Simulation summary

1. CoNiGe₄ (R-3m, rhombohedral): AM05 (remark: doubtful: it includes the strain energy of another functional's geometry) enthalpy of formation -0.2 eV per atom
2. SrMgZnGa2 (I-4m2): r2SCAN meta-GGA enthalpy of formation -0.4 eV per atom
3. CdSc₄C₂S (P-6m2, hexagonal): HSE06 hybrid DFT (remark: doubtful: it includes the strain energy of another functional's geometry) enthalpy of formation -1.0 eV per atom
4. HgMg₃STe₃ (P3m1, trigonal): HSE06 hybrid DFT enthalpy of formation -0.9 eV per atom